crystal & symmetry & case & theory & result \\
\hline
tetragonal PdSrSb & I4$_{1}$md & - & DFT-PBEsol & density of states within about 0.2 eV of the Fermi energy 0.401 states/eV per atom; arithmetic mean of the Voigt and Reuss shear moduli 24.57 GPa; VRH-averaged elastic modulus E 65.50 GPa; elastic constant C$_{11}$ 87.23 GPa; elastic constant C$_{12}$ 39.03 GPa; elastic constant C$_{13}$ 58.03 GPa \\
IrZrSi & - & (100)-oriented film, approximately 13 Å thick, with Pb on the outermost Si sites & DFT-HSE06 & density of states within about 0.2 eV of the Fermi energy 0.577 states/eV per atom \\
tetragonal Al$_{2}$AgZr$_{2}$(100) surface & P4/mbm & 6.6 Å thin film & r2SCAN+SOC & density of states within about 0.2 eV of the Fermi energy 1.003 states/eV per atom \\
orthorhombic SnLa$_{2}$Se$_{5}$(100) surface & Pbam & 12.1 Å thin film & r2SCAN+SOC & density of states within about 0.2 eV of the Fermi energy 0.105 states/eV per atom \\
orthorhombic ZrHfGe$_{2}$(010) surface & Pmc2$_{1}$ & 10.7 Å thin film & r2SCAN+SOC & density of states within about 0.2 eV of the Fermi energy 0.669 states/eV per atom \\
CoPt2 & I41/amd & (001) surface, 11.4 Å film & DFT-r2SCAN & density of states within about 0.2 eV of the Fermi energy 0.924 states/eV per atom; spin polarisation of the electronic states near the Fermi level -42.73 %; maximum site-projected spin moment 2.310 μB \\
GaNiTa & - & (110)-oriented film, approximately 12 Å thick, with Al on the outermost Ga sites & DFT-r2SCAN & density of states within about 0.2 eV of the Fermi energy 0.555 states/eV per atom \\
monoclinic In$_{2}$Pt$_{2}$Sr(110) surface & C2/m & 12.1 Å thin film & DFT-PBEsol & density of states within about 0.2 eV of the Fermi energy 0.514 states/eV per atom \\